Calculated properties

ScAuIn2 in I4/mmm by r2SCAN => zz component of the Au electric-field-gradient tensor in its principal axis system -3.78 ×10²¹ V/m², ηQ(Au) 0.00
sphalerite zinc telluride, substitutional Hf impurity at the Zn site (Hf(Zn)), in the growth environment that most promotes this defect by r2SCAN+rVV10 with HSE06 band edges => formation energy at the VBM for charge state -4 12.60 eV
Rb2VCl4 in I4/mmm by r2SCAN + spin-orbit coupling => anisotropy constant K 0.0048 MJ/m³, magnetocrystalline energy 0.0059 meV per magnetic atom
Ba3MgSb2O9 in P63/mmc, Ni on Mg's site, in the growth that favours it most by r2SCAN with HSE06 band edges => energy of defect formation with the Fermi level at the gap centre 0.00 eV
vacancy-ordered double perovskite rubidium hexaiodoplatinate(IV) by HSE06 + spin-orbit coupling => intrinsic electrical conductivity divided by the relaxation time at 600 K 0.0014 ×10¹⁸ per Ω m s, intrinsic electrical conductivity divided by the relaxation time at 900 K 0.051 ×10¹⁸ per Ω m s
Mn3Co4As in I4/mmm by r2SCAN + spin-orbit coupling => anisotropy constant K -0.049 MJ/m³, magnetocrystalline energy -0.0040 meV per magnetic atom
ringwoodite (dimagnesium silicate) by r2SCAN with HSE06 band edges (remark: only lower bounds) => n-type pinning energy below the conduction band minimum 1.25 eV
SrMgAu2Ga in I-4m2 by r2SCAN => zz component of the Au electric-field-gradient tensor in its principal axis system 18.7 ×10²¹ V/m², ηQ(Au) 0.61, Au quadrupolar coupling constant CQ (absolute value) 248 MHz, highest zero-field quadrupole resonance frequency of the Au nuclei 131 MHz
CoRhIrPt in P4mm by r2SCAN => Ir quadrupolar coupling constant CQ (absolute value) 62.4 MHz, highest zero-field quadrupole resonance frequency of the Ir nuclei 31.2 MHz, zz component of the Pt electric-field-gradient tensor in its principal axis system 5.23 ×10²¹ V/m², ηQ(Pt) 0.00
6H-SiC in P63mc by r2SCAN (remark: signs depend on the cell's orientation) => electro-optic tensor element r13 -0.30 pm/V, electro-optic tensor element r51 -0.29 pm/V, electro-optic tensor element r33 0.28 pm/V
C12H10N2PtS2 in C2/c by r2SCAN+rVV10 shifted to the HSE06 gap => n(589 nm) 1.45
CuBS2(101)/Bi4Ge3O12(110) by r2SCAN+rVV10 with HSE06 band edges (remark: this method missed its lab check) => barrier height for electrons going from Bi4Ge3O12 to CuBS2 -0.18 eV
scandium sesquitelluride in Fddd, positive charge carriers (holes) by r2SCAN + spin-orbit coupling (remark: The undoped crystal's own electrons and holes change the coefficient by 10 μV/K or more up to 10¹⁹ per cm³ at 300 K, up to 10²⁰ at 600 K and up to 10²⁰ at 900 K, and the second set's often at heavier doping and lower temperature too. Those values, of which some even have their sign reversed, hang on the overlap, and on giving electrons and holes the same relaxation time. r2SCAN can close a real gap. HSE06 gives these bands a gap of 0.26 eV) => absolute Seebeck coefficient S(T = 600 K) at doping level N = 1e+19 cm⁻³ 4 uV/K
W5Si3(101)/AlPO4(10-10) by r2SCAN+rVV10 (remark: this method failed a lab check: work of separation) => work of separation W_sep 0.63 J/m²
Mn5Fe3 in Cmmm by r2SCAN + spin-orbit coupling => anisotropy constant K 0.34 MJ/m³, magnetocrystalline energy 0.027 meV per magnetic atom, anisotropy field 0.85 T, magnetic hardness parameter √(K/(μ₀M_s²)) 0.65, theoretical maximum energy product 206 kJ/m³
Pt3In2Bi in Cmcm by r2SCAN => zz component of the Bi electric-field-gradient tensor in its principal axis system -3.46 ×10²¹ V/m²
B20 PtAl by PBE0 => ΔHf -1.25 eV atom⁻¹; vs experiment: formation enthalpy -47.95 kcal/mol (298 K)
Zn3Se2S in Cc, interstitial Se by HSE06 => double donor level (1+/2+) above Ev 0.27 eV
BaBiF6 in P4_2/mcm by r2SCAN => magnetization M 0.00 μ_B/atom
Ba2BiO4 in P1, interstitial H by r2SCAN with HSE06 band edges (remark: further charges may be stable) => transition level (1−/1+) below Ec 0.16 eV
PbSe(100)/InGaP2(100) [zincblende (110)] by r2SCAN+rVV10 with HSE06 band edges (remark: this method missed its lab check) => barrier height for electrons going from InGaP2 to PbSe -1.25 eV
B-type scandium sesquioxide in C2/m, substitutional N impurity at the O site (N(O)), 2a position (0, 0, 0), optimal growth conditions for forming this defect by r2SCAN with HSE06 band edges => formation energy at the VBM for charge state +2 -0.56 eV
V5Cr4Au in P4/mmm by r2SCAN => zz component of the Au electric-field-gradient tensor in its principal axis system -14.5 ×10²¹ V/m², ηQ(Au) 0.00, Au quadrupolar coupling constant CQ (absolute value) 191 MHz, highest zero-field quadrupole resonance frequency of the Au nuclei 95.7 MHz
ZrIrPdZn in I-4m2, 193Ir Mössbauer spectrum by r2SCAN => iridium quadrupole splitting Δ 0.45 mm/s, zz component of the Ir electric-field-gradient tensor in its principal axis system 2.89 ×10²¹ V/m², ηQ(Ir) 0.00